DFT results

Ge(100)-(2×1), with one OH and one H on each dimer, and every OH on the same side of the row, Ru atom (in HO4Ru; bonded to 4 O) of reacted RuO4 (turned into HO4Ru (with H from the slab, on Ge)), coverage 0.78 per nm² / r²SCAN on r²SCAN+rVV10 geometries (remark: other products may be lower; less sure, as electrons probably drifted into a level that the hole pulls down) / Bader atomic charge q(Ru) in the core-hole final state, hole charge counted 1.27 e / screening electrons gained by the adsorbate with the core hole (Bader count, which overstates charge transfer) 0.51
ruthenium interstitial in amorphous La$_2$Hf$_2$O$_7$, charge state +4, averaged over the lowest-energy site in each cell / r2SCAN meta-GGA (remark: a learned potential made the glass) / net Bader charge of Ru 1.69 e / total magnetisation 2 μB